Crystal  System  Theory  Remark  Log10 of the rate constant of the reaction from the adsorbed state in s⁻¹ (250 °C)
clean tungsten (110) surface  reaction Hf(NMe2)4 → Hf(NMe2)3* + NMe2* (Hf(NMe2)4 = tetrakis(dimethylamido)hafnium) at a full inhibitor layer of diethyl sulfide (bound by Et2S → C2H5S* + C2H5*; 2.7 per nm²), less one molecule per cell,, 1.48 nm² slab cell, gas phase at 10 Pa  transition-state theory on rev-vdW-DF2//r2SCAN+rVV10  not checked against measurements; from a constrained structure, not a true saddle; the inhibitors move aside, over an unknown barrier; the top may be a constrained point on the way into the layer; with estimated vibrations  0.5
methylated amorphous SiO₂ as a model for SiOCH, with 2.8 Si–CH₃ nm⁻² and 1.4 OH nm⁻²  reaction Hhfac → hfac* + H* (by O-H scission, opening one of the surface's Si-O bonds; Hhfac = hexafluoroacetylacetone (enol)), 1.45 nm² slab cell, gas phase at 10 Pa  transition-state theory on HSE06-D3(BJ)//r2SCAN+rVV10  r2SCAN+rVV10 missed its lab check on sticking probabilities; one patch of a glass that a learned potential made; the slab may have a lower form; with estimated vibrations  -6.0
amorphous Si₃N₄ with 4.3 NH₂ and 4.3 NH per 100 Å² of surface  reaction [C5H7O2]* + Ti(NMe2)4 → NMe2* + [C5H7O2]Ti(NMe2)3 (Ti(NMe2)4 = tetrakis(dimethylamido)titanium) at a full inhibitor layer of acetylacetone (enol) (bound by Hacac + NH2* → C5H7O2* + NH3; 3.4 per nm²), less one molecule per cell,, 1.16 nm² slab cell, gas phase at 10 Pa  transition-state theory on HSE06-D3(BJ)//r2SCAN+rVV10  not checked against measurements; from a constrained structure, not a true saddle; its edge-sharing tetrahedra may be unusually reactive; one patch of a glass that a learned potential made; the slab has a lower form; with estimated vibrations  -25.3
clean ruthenium (0001) surface  reaction [C5H9O2]* + Hf(NMe2)4 → NMe2* + [C5H9O2]Hf(NMe2)3* (Hf(NMe2)4 = tetrakis(dimethylamido)hafnium) at a full inhibitor layer of pivalic acid (bound by tBuCOOH → C5H9O2* + ½ H2; 3.8 per nm²), less one molecule per cell,, 1.57 nm² slab cell, gas phase at 10 Pa  transition-state theory on rev-vdW-DF2//r2SCAN+rVV10  not checked against measurements; with estimated vibrations  -10.7
amorphous HfO₂ surface bearing 6.7 OH groups per nm²  reaction [C4H12NSi]* + Ru(tmm)(CO)3 → [C4H12NSi]Ru(tmm)(CO)2* + CO (Ru(tmm)(CO)3 = tricarbonyl(trimethylenemethane)ruthenium) at a full inhibitor layer of bis(dimethylamino)dimethylsilane (bound by SiMe2(NMe2)2 + H* → SiC4H12N* + C2H7N; 1.7 per nm²), 1.19 nm² slab cell, gas phase at 10 Pa  transition-state theory on HSE06-D3(BJ)//r2SCAN+rVV10  not checked against measurements; an unconfirmed saddle; one patch of a glass that a learned potential made; with estimated vibrations  -6.9
amorphous Al2O3 with 7.2 OH per nm²  reaction Mo(C6H6)2 → Mo(C6H6)* + C6H6 at a full inhibitor layer of acetylacetone (enol) (bound by Hacac + OH* → C5H7O2* + H2O; 3.6 per nm²), 1.11 nm² cell, gas at 10 Pa  transition-state theory on optB88-vdW//r2SCAN+rVV10  not checked against measurements; a higher saddle may lie on the way; from a constrained structure, not a true saddle; one patch of a glass that a learned potential made; the slab has a lower form; with estimated vibrations  -29.2